When Ba2TiNbO6 [P4/mmm] is calculated with PBE, the formation enthalpy is -2.99 eV per atom. When ScNbGa2 [Pmmm] is calculated with PBEsol, the volume per atom is 16.8 Å³/atom. When Ti2CuAl [Cmmm] (uniaxial [100] strain of +1.2%) is calculated with r2SCAN, the maximum first-shell Ti–neighbour separation r_max is 2.884 angstrom and the mean lateral strain ε_lat is -0.364 %. When ZnSiO3 [R32] (uniaxial [0001] strain of -2%) is calculated with MACE-MPA-0 (machine-learned potential), the elastic strain energy is 4.231 meV per atom and the uniaxial stress (tension positive) is -7.391 GPa. We ran GLLB-SC on Be3Zn3S4Se2 [Cm] (-0.5% uniaxial strain along [001]) and found that its electron effective mass is 0.24 m_0. When HfPtSe2Te2 [Pm] (-4.5% (100) biaxial strain) is calculated with LDA, the N(E) within ~0.2 eV of E_F is 0.340 states/eV per atom. We ran r2SCAN on rock-salt GeC [Fm-3m] (-1.5% biaxial strain in the (001) plane) and found that its density ρ is 6.947 g/cm3, its nearest-neighbor distance averaged over all atoms is 2.142 angstrom, its minimum first-shell distance around C is 2.142 angstrom, its maximum first-shell C–neighbour separation r_max is 2.206 angstrom and its relative change in the (001) interplanar spacing is 1.450 %. We ran r2SCAN on Cd7SeSTe5 [Cm] and found that its volume per atom is 32.7 Å³/atom. When NiZrF6 [Fm-3m] is calculated with r2SCAN+rVV10, the volume per atom is 15.9 Å³/atom. We ran PBE on In2GaAlO6 [R3] (+2.4% (0001) biaxial strain) and found that its volume per atom is 11.3 Å³/atom. We ran LDA on NaZn2 [P6/mmm] (under 4 GPa) (remark: doubtful) and found that its mean carrier speed at the Fermi energy is 9.436 10⁵ m/s. We ran PET-OMat-S (machine-learned potential) on HfTi2N3 [P-3m1] (uniaxial [0001] strain of -1.5%) and found that its elastic strain energy is 2.348 meV per atom and its uniaxial stress (tension positive) is -4.902 GPa. We ran PBE on CrTiN2 [P4/mmm] and found that its lattice parameter along the a axis is 2.977 angstrom, its lattice parameter c is 4.182 angstrom, its density ρ is 5.729 g/cm3, its nearest-neighbor distance averaged over all atoms is 2.091 angstrom, its minimum first-shell distance around Cr is 2.091 angstrom and its maximum first-shell Cr–neighbour separation r_max is 2.105 angstrom. When NbNi4Sn [F-43m] (on the lattice of ZrNi4Sn) is calculated with WC, the calculated bandgap energy is 0.00 eV. We ran PET-OMat-S (machine-learned potential) on HfWVC3 [P3m1] and found that its K_0 is 286 GPa. When Y2ScAlO6 [P-6m2] is calculated with GW (G0W0@PBE), the calculated E_g^dir is 5.468 eV.